[r2SCAN+rVV10] α-quartz SiO2(10-10) with 7.6 vicinal silanols per nm², gain peak (mostly the O-H stretch of OH bonded to Si) in the infrared difference spectrum (after less before, reacting groups only, field normal to the surface, 20 cm-1 line width) of the step O-H* + HfCl4 → O-HfCl3* + HCl, 1.3 nm² surface cell (remark: not checked against measurements; the product may have lower forms): height-matched single-line IR intensity gained per simulation cell = 43 km/mol
[r2SCAN+rVV10] otherwise H-passivated Si(001)-(2×1) surface, gain peak (mostly the antisymmetric B-H stretch of BH2 bonded to two Si) in the infrared difference spectrum (after less before, reacting groups only, field normal to the surface, 20 cm-1 line width) of the step BH3(g) → BH2* + H* (at neighbouring atoms of two dimers in one row (bare Si and bare Si)), 2.4 nm² surface cell (remark: not checked against measurements; the product may have lower forms): height-matched single-line IR intensity gained per simulation cell = 7.3 km/mol